Computed values

formula & space group & system & functional & long-time d-shell moment in the paramagnet (maximum over sites) [μ_B] & largest unscreened (instantaneous) d-shell local moment [μ_B] \\
\hline
CoFe2 & P-3m1 & (0001)-plane biaxial strain: +1.5% & PBEsol+DMFT & 2.323 & 2.627 \\